Computed values

When the etch step (*O)2SiCl2 + HF(g) → (*O)SiCl2F + *OH (HF breaking the Si-O back bond; once the site has reacted with 1 HCl) on α-cristobalite SiO₂(101) surface with a coverage of 4.9 Cl/nm² (1.63 nm² surface cell) is calculated with r2SCAN+rVV10 (remark: charges from the smooth valence density), the Bader charge on the reacting Si in the TS is 3.10 e, the Bader charge on the reacting O in the TS is -1.55 e, the Bader charge on the reacting F in the TS is -0.80 e and the Bader charge on the reacting H in the TS is 0.70 e.
When the etch step (*N)2(*NH)SiCl + HCl(g) → (*N)(*NH)SiCl2 + *NH (HCl breaking the Si-N back bond (to *N)) on (0001) surface of β-Si₃N₄ terminated by Cl (6.0 nm⁻²) and NH (6.0 nm⁻²) (1.50 nm² surface cell) is calculated with r2SCAN+rVV10 (remark: the saddle covers only a later part of the step; the saddle may be that of another motion; charges from the smooth valence density), the Bader charge on the reacting Si in the TS is 2.93 e, the Bader charge on the reacting N in the TS is -2.02 e, the Bader charge on the reacting Cl in the TS is -0.75 e and the Bader charge on the reacting H in the TS is 0.47 e.
When the etch step (*C)3Si• + NF3(g) → (*C)3SiF + NF2(g) (the dangling bond taking F from NF3) on 4H-SiC(0001) with a single hydrogen atom chemisorbed on each first-layer Si atom (0.98 nm² surface cell) is calculated with r2SCAN+rVV10 (remark: on the hexagonally stacked one of this polytype's two terraces; charges from the smooth valence density), the Bader charge on the reacting Si in the TS is 2.17 e, the Bader charge on the reacting N in the TS is 0.84 e and the Bader charge on the reacting F in the TS is -0.36 e.